DFT results

Crystal, System, Method, Remark, Result
a-GaZnO (Ga:Zn = 1:1), "O atom (bonded to 1 Ga and 3 Zn; 2.52 Å from the defect) at an O vacancy holding one H (charge -1; as H on metal; the missing O was bonded to 1 Ga and 3 Zn; nearest metals Zn at 1.7 Å, Ga at 1.7 Å, Zn at 1.8 Å, Zn at 2.1 Å and Zn at 3.7 Å)", r²SCAN, "such values missed their lab check; a learned potential made the glass; it may ionize in a larger cell; metals trap two of the electrons; the sign means little, as η is near 1", ¹⁷O quadrupole coupling constant (C_Q) -1.94 MHz; quadrupolar asymmetry 0.98
"amorphous mixed oxide of indium, gallium and zinc in the atomic proportions 1:1:2", "O atom (bonded to 2 In, 1 Ga and 1 Zn; 2.92 Å from the defect) at interstitial H (charge -1; as H on metal; nearest metals Zn at 1.8 Å, Zn at 1.8 Å, Zn at 2.5 Å, Zn at 2.7 Å and In at 3.0 Å)", HSE06 on r2SCAN geometries, such values missed their lab check; a learned potential made the glass; usually not the lowest form at this charge, ¹⁷O quadrupole coupling constant (C_Q) 2.89 MHz
a-GaZnO (Ga:Zn = 5:1), "O atom (bonded to 3 Ga; 3.04 Å from the defect) at interstitial H (charge -1; as H on metal; nearest metals Zn at 1.6 Å, Ga at 1.7 Å, Ga at 3.0 Å, Ga at 3.1 Å and Ga at 3.6 Å)", r²SCAN, such values missed their lab check; a learned potential made the glass; usually not the lowest form at this charge, ¹⁷O quadrupole coupling constant (C_Q) 6.29 MHz; quadrupolar asymmetry 0.22
a-GaZnO (Ga:Zn = 1:2), "O atom (bonded to 1 Ga and 3 Zn; 3.05 Å from the defect) at an O vacancy holding one H (charge -1; as H on metal; the missing O was bonded to 1 Ga and 3 Zn; nearest metals Ga at 1.8 Å, Zn at 2.1 Å, Zn at 2.2 Å, Zn at 2.8 Å and Zn at 3.2 Å)", r²SCAN, "such values missed their lab check; a learned potential made the glass; metals trap two of the electrons, and in HSE06 such forms are almost never as stable as charge +1", ¹⁷O quadrupole coupling constant (C_Q) -3.07 MHz; quadrupolar asymmetry 0.42
a-InGaO (In:Ga = 2:1), "O atom (bonded to 4 In at 2.11 to 2.26 Å), no defects, quench #8", HSE06 on r2SCAN geometries, such values missed their lab check; a learned potential made the glass, ¹⁷O quadrupole coupling constant (C_Q) -2.56 MHz
a-InZnO (In:Zn = 1:3), "O atom (bonded to 1 In and 3 Zn; 3.53 Å from the defect) at an O vacancy (charge +2; the missing O was bonded to 1 In and 3 Zn; nearest metals Zn at 2.3 Å, Zn at 2.3 Å, Zn at 2.5 Å, In at 2.5 Å and Zn at 3.1 Å)", LAK on r2SCAN geometries, such values missed their lab check; a learned potential made the glass; includes a lasting rearrangement of the glass, ¹⁷O quadrupole coupling constant (C_Q) -2.86 MHz
"amorphous mixed oxide of indium, gallium and zinc in the atomic proportions 2:1:3", "O atom (bonded to 1 In, 1 Ga and 2 Zn; 2.52 Å from the defect) at an O vacancy holding one H (charge -1; as H on metal; the missing O was bonded to 2 In and 2 Zn; nearest metals Zn at 1.7 Å, In at 1.8 Å, Zn at 2.0 Å, In at 2.4 Å and In at 3.5 Å)", HSE06 on r2SCAN geometries, "such values missed their lab check; a learned potential made the glass; it may ionize in a larger cell; metals trap two of the electrons, and in HSE06 such forms are almost never as stable as charge +1", ¹⁷O quadrupole coupling constant (C_Q) -2.84 MHz
"amorphous mixed oxide of indium, gallium and zinc in the atomic proportions 2:1:1", "O atom (bonded to 1 In, 1 Ga and 2 Zn; 3.26 Å from the defect) at an O vacancy with one H 2.6 Å away (charge -1; as H on metal; the missing O was bonded to 2 In and 2 Zn; the metals nearest to the vacant site are Zn at 1.6 Å, In at 1.9 Å, In at 2.1 Å, Zn at 2.5 Å and Zn at 3.5 Å)", r²SCAN, "such values missed their lab check; a learned potential made the glass; metals trap two of the electrons, and in HSE06 such forms are almost never as stable as charge +1", ¹⁷O quadrupole coupling constant (C_Q) -1.42 MHz; quadrupolar asymmetry 0.41